Computed values

DFT (PBEsol) run on Rb2BaO2 (C2/m), N substituting for O, 1 in 14 finished: ΔE_sub = 5.03 eV